Computed values

At the DFT-HSE06 level, the zirconium-vacancy pair (Zr(Al)–V(N)) in aluminium nitride (charge -1, spin 1/2, about Cs symmetry, nucleus: Al with 4 N at 1.87 to 1.90 Å, 3.32 Å from the atom with the most spin, mean of 2 alike) shows a quadrupole coupling constant C_Q(²⁷Al) of 1.95 MHz, a η_EFG of 0.73, a spin density integrated over the atom's Voronoi cell of 0.002 electrons, a spin-up minus spin-down s occupation in the atom's PAW sphere of 0.001 electrons and a l = 1 component of the spin population in the atom's PAW sphere of 0.001 electrons.
At the DFT-HSE06 level, the carbon-yttrium pair (C(O)–Y(Al)) in alpha-aluminium oxide [R-3c] (charge +1, spin 1/2, about C1 symmetry, nucleus: Al with 6 O at 1.84 to 1.97 Å, 2.88 Å from the atom with the most spin) (remark: a lower, rearranged state exists) shows a quadrupole coupling constant C_Q(²⁷Al) of 4.36 MHz, a η_EFG of 0.76, a spin density integrated over the atom's Voronoi cell of 0.006 electrons, a spin-up minus spin-down s occupation in the atom's PAW sphere of 0.002 electrons, a l = 1 component of the spin population in the atom's PAW sphere of 0.003 electrons and a d-orbital spin population in the atom's PAW sphere of 0.001 electrons.